Computed values

compound  space group  functional  lowest ω_opt(Γ) (< 0 if imaginary) [1/cm]
ScCu2AlO4  P-3m1, no. 164  MACE-MPA-0 (machine-learned potential)  58.91